PBEsol predicts that Tl₂CdGeS₄ in I4̄2m has a c13 of 18.74 GPa, a c33 of 94.28 GPa, a c44 of 8.69 GPa, a Voigt-Reuss-Hill Poisson ratio ν_VRH of 0.333, a polycrystalline longitudinal elastic wave velocity vl of 2.840 km/s and a speed of sound (shear waves, polycrystal) of 1.420 km/s.
HSE06 gives the (11-20) surface of CdHg3S2Te2 in R3m (4.4 Å film) an EA of 3.69 eV.
r2SCAN gives a neutral Si interstitial in Mg2IrSi2 in P4/mbm (40-atom cell, from the pure elements) (remark: doubtful: it includes the strain energy of another functional's geometry) an energy of formation of 0.89 eV.
PBEsol gives SrCa3Sn2O8 in Amm2 an average electron effective mass of 0.36 m0.